r²SCAN+rVV10 gives Rb2TlRhBr6 (space group Fm-3m) a mean Bader basin volume (Rb) of 32.1 Å³, a mean Bader basin volume (Tl) of 26.2 Å³, a mean Bader basin volume (Rh) of 14.6 Å³ and a mean Bader basin volume (Br) of 37.6 Å³.